DFT results

Compound  Symmetry  Method  Remark  Result
CuCdGaS3  Cm  WC  doubtful: it includes the strain energy of another functional's geometry  ΔE<sub>f</sub> -0.59 eV/atom
Cr<sub>2</sub>O<sub>6</sub>SbSc  No. 146  LDA  not the ground state; doubtful: it includes the strain energy of another functional's geometry  ΔE<sub>f</sub> -2.33 eV/atom
Ca<sub>3</sub>SeTe<sub>2</sub>  No. 71  HSE06  -  theoretical bandgap 2.37 eV
Rh2FeGa  P4/mmm  HSE06  -  theoretical bandgap 0.00 eV